Simulation summary

Calculations on TaNbN2 (space group P-3m1) with vdW-DF3-opt1 yield a density of states N(E) averaged over approximately EF ± 0.4 eV of 0.296 states/eV per atom.
With DFT-LDA, we obtain for boron-site sulfur (S_B) (3-fold site) in Ta3B4 (space group Immm) (substitution level 1/20) a density of states N(E) averaged over approximately EF ± 0.4 eV of 0.306 states/eV per atom.
Calculations on a neutral lanthanum self-interstitial (La_i) in MgLa14Bi (space group P4/mmm) (periodic cell with 32 atoms) with r2SCAN+D3(BJ)+SOC yield a density of states N(E) averaged over approximately EF ± 0.4 eV of 1.247 states/eV per atom.
Calculations on Ta2W3C5 (space group Amm2) with BLYP yield a density of states N(E) averaged over approximately EF ± 0.4 eV of 0.495 states/eV per atom.
Calculations on a neutral indium vacancy defect (Vac_In) (site 4 of 6) in In6P2As3Sb (space group P3m1) (periodic cell with 36 atoms) with DFT (PBEsol) yield a density of states N(E) averaged over approximately EF ± 0.4 eV of 0.422 states/eV per atom.
With optB88-vdW, we obtain for a neutral palladium vacancy defect (Vac_Pd) (site 2 of 4) in YNb2Pd9 (space group P4/mmm) (periodic cell with 24 atoms) a density of states N(E) averaged over approximately EF ± 0.4 eV of 0.749 states/eV per atom.
Calculations on tin-site indium (In_Sn) in Cu2HgSnSe2Te2 (space group C2) (16.7% In-doped) with HSE06 hybrid DFT yield a density of states N(E) averaged over approximately EF ± 0.4 eV of 0.229 states/eV per atom.
With HISS, we obtain for Ga4N2PAs (space group Pm) a density of states N(E) averaged over approximately EF ± 0.4 eV of 0.046 states/eV per atom.
Calculations on SnSi3C (space group R3m) with DFT (PBEsol) yield a density of states N(E) averaged over approximately EF ± 0.4 eV of 0.178 states/eV per atom.
With r2SCAN meta-GGA, we obtain for gold-site palladium (Pd_Au) (next to 2 Au and 10 Cu) in Au3Cu13 (space group Amm2) (substitution level 1/6) a density of states N(E) averaged over approximately EF ± 0.4 eV of 0.286 states/eV per atom.
Calculations on SrMg2PtGe (space group I4mm) with optB86b-vdW yield a density of states N(E) averaged over approximately EF ± 0.4 eV of 0.456 states/eV per atom.
Calculations on Cu2GeTe3 (space group P1) with DFT (PBEsol) yield a density of states N(E) averaged over approximately EF ± 0.4 eV of 0.297 states/eV per atom.
With MVS, we obtain for AgCu5P (space group P4/mmm) a density of states N(E) averaged over approximately EF ± 0.4 eV of 0.315 states/eV per atom.
Calculations on silicon-site indium (In_Si) (4-fold site) in Ca2Rh4AlSi3 (space group C222) (substitution level 1/9) with optB88-vdW yield a density of states N(E) averaged over approximately EF ± 0.4 eV of 0.437 states/eV per atom.
Calculations on hafnium-site yttrium (Y_Hf) (7-fold site) in Hf5AgSn3 (space group P63/mcm) (substitution level 1/20) with r2SCAN+SOC yield a density of states N(E) averaged over approximately EF ± 0.4 eV of 0.648 states/eV per atom.
With DFT (PBEsol), we obtain for nitrogen-site phosphorus (P_N) in Zr4BN2 (space group P21/m) (substitution level 1/8) (remark: doubtful: it relaxed to a cell whose proportions differ from the given one's by over 8%) a density of states N(E) averaged over approximately EF ± 0.4 eV of 0.449 states/eV per atom.